Simulation summary

At the scalar-relativistic r2SCAN level, the isolated neutral Pd–Ir diatomic system (lowest electronic state found, classical scattering by the repulsive part of the potential, by centre-of-mass energy) (remark: not checked against measurements) shows a σ$_{m}$ at 100 eV of 5.06 Å², a σ$_{m}$ at 300 eV of 3.39 Å², a σ$_{m}$ at 1000 eV of 2.03 Å² and a σ$_{m}$ at 3000 eV of 1.15 Å². At the transition-state theory on HSE06-D3(BJ)//r2SCAN+rVV10 level, bis(cyclopentadienyl)ruthenium adsorbed on a-WO$_{3}$ with 4.1 OH/nm² (W native oxide model) (1.46 nm² cell) (remark: not checked against measurements; one patch of a glass that a learned potential made) shows an Arrhenius activation energy for molecular desorption (250 °C) of 0.77 eV, a log10[k$_{des}$,mol (s⁻¹)] at 150 °C of 7.7, a log10[k$_{des}$,mol (s⁻¹)] at 250 °C of 9.5, a log10[k$_{des}$,mol (s⁻¹)] at 350 °C of 10.6 and a log10[k$_{des}$,mol (s⁻¹)] at 450 °C of 11.5. At the scalar-relativistic CCSD(T) level, the isolated neutral Al–Ba diatomic system (lowest electronic state found, relative to the separate atoms) (remark: not checked against measurements) shows an E$_{int}$ at R = 0.25 Å of 7662.4 eV, an E$_{int}$ at R = 0.3 Å of 5108.2 eV, an E$_{int}$ at R = 0.4 Å of 2465.6 eV, an E$_{int}$ at R = 0.5 Å of 1334.3 eV, an E$_{int}$ at R = 0.6 Å of 795.9 eV and an E$_{int}$ at R = 0.7 Å of 485.4 eV. At the HSE06 ΔSCF on r2SCAN geometries level, the point defect Au$_\text{Al}$ in alpha-aluminum oxide (R-3c, #167) (charge +2, atom: O with 3 Al at 1.88 to 2.01 Å and 1 Au at 1.98 Å, 2.0 Å from the defect) (remark: such values missed their lab check) shows an O 1s binding energy shift with respect to the pristine bulk of 1.44 eV. At the r2SCAN level, Ag on Zn's site next to interstitial H in wurtzite ZnO (P63mc) (charge 0, Cs symmetry, local vibrational mode: the highest of 4, mainly a stretch of O-H) shows a Δω$_{harm}$ (H→D at the defect) of -920.1 cm^-1, a harmonic isotopic frequency ratio ω_H/ω$_{D}$ (D substituted for the H atom of the defect) of 1.375 and a ¹⁶O → ¹⁸O isotope shift of the harmonic frequency for an O atom 0.98 Å from the defect H atom of -10.7 cm^-1. At the r2SCAN level, Mn$_\text{i}$ diffusion in cubic diamond (carbon) (path: the lowest for long-range travel, charge +1) (remark: this method missed its lab check) shows a lowest principal value of the migration dipole tensor, P$_{saddle}$ − ⟨P$_{ground}$⟩ with the ground state averaged over its orientations (positive when it dilates the lattice) of -13.6 eV, an intermediate principal value of the saddle-point elastic dipole tensor relative to the orientation-averaged ground state (positive = expansive) of 12.2 eV and a highest principal value of the activation elastic dipole tensor (saddle point minus orientation-averaged ground state, positive for expansion) of 13.7 eV. At the r2SCAN level, O interstitial in an O-enriched TaN(001)/a-HfO$_{2}$/TaN(001) stack (+4.8 O/nm²) (3.2 Å inside the electrode from interface 1, 8.0×10¹³ per cm²) (remark: one site in one model; includes a wider rearrangement of the stack; not checked against measurements) shows a ΔE$_{f}$ at the gate-electrode Fermi level, O$_{2}$ molecules as reference of -2.19 eV. According to r2SCAN-D4/SMD//B3LYP-D4, the aqueous Si(OH)$_{2}$F-OSiH$_{3}$ + HF reaction (Si–O cleavage, SiO$_{2}$ cluster model) (3 further explicit waters, etchant at 1 mol/L, associative path) (remark: this method missed its lab check) has a free energy of activation ΔG$_{act}$ (25 °C, max. rise from reactants or any prior minimum) of 37.7 kJ mol⁻¹ and a log10(k$_{Eyring}$/s⁻¹) per bond at 25 °C with 1 mol/L etchant of 6.2. According to rev-vdW-DF2, Al(C2H5)2Cp adsorbed on Al-terminated γ-TiAl(110) (remark: some starts fell apart, so it may be short-lived) has a d$_{min}$(Al_ads-Al_surf) of 2.65 Å, a minimum adsorbate–surface Al–Ti distance of 2.95 Å, a minimum adsorbate–surface C–Al distance of 2.25 Å, a d$_{max}$(Al-C) within the adsorbate of 2.22 Å and a largest C-C bond length inside the adsorbate of 1.54 Å. At the r2SCAN+rVV10 level, halite-type Al$_{0.67}$Sc$_{0.33}$N with gadolinium replacing 8.33% of the host cations (stress-free, one quasi-random Al28Sc16Gd4N48 cell) shows a unit-cell volume per cation site of 20.10 Å³. At the rev-vdW-DF2//r2SCAN+rVV10 level, the reaction Mg(CF3COO)2* → Mg vacancy + Mg(CF3COO)2(g) at a top Mg atom (originally bonded to 5 Cl) on MgCl2(10-14) (1.56 nm² cell) (remark: not checked against measurements) shows a desorption energy of the etching product of 2.78 eV. According to LAK on r2SCAN geometries, magnesium-doped InP (F-43m) with a dopant concentration of 3.1×10²⁰ atoms/cm³ (1.56% of the indium replaced) (periodic array of neutral dopants, at the undoped r2SCAN+rVV10 lattice, no spin-orbit coupling) (remark: not checked against measurements) has a hole–dopant coupling strength (RMS matrix element × cell volume, Δk = 0.46 Å⁻¹, 0.16 eV from the VBM) of 23 eV Å³. At the r2SCAN+rVV10 level, the nonpolar Pbcn phase of HfO$_{2}$ with 6.25% cation-site Al and 3.12% anion-site F substitution (stress-free, one quasi-random Hf30Al2O62F2 cell) shows an effective coordination number around Al of 5.7, an average bond length l$_{av}$ of Al of 1.927 Å, an effective coordination number around Hf of 5.8, an average bond length l$_{av}$ of Hf of 2.077 Å, an effective coordination number around O of 2.9 and an average bond length l$_{av}$ of O of 2.063 Å. According to PBEsol, a pseudomorphic Ni film on the bare cubic TaN(100) surface (remark: the same calculation in r2SCAN+rVV10 missed its lab check on wetting; a layer relaxed to another structure in this method; includes a change of the substrate itself; a soft, vacancy-free slab, unlike the real crystal; the slab's layers can slide, which moves energies by 0.2 eV) has a formation energy per atom of monolayer 3 relative to the unstrained bulk metal of 0.21 eV. At the rev-vdW-DF2 level, the reaction CH3CH2CH2* → CH3CHCH2* + H* on Si-terminated Mo3Si(110) (remark: this method missed its lab check) shows a forward activation barrier from the adsorbed reactant of 1.08 eV. At the RPBE//r2SCAN+rVV10 level, the reaction SiH3CH3(g) → SiH2CH3* + H* (dissociative adsorption) at facing atoms of two dimer rows (bare Si and bare Si) on bare Si(001)-2×1 surface (2.36 nm² cell) (remark: not checked against measurements; a state with two lone dangling bonds may have a lower, spin-polarized form) shows an energy change on going from the separated reactants to the product of -1.26 eV.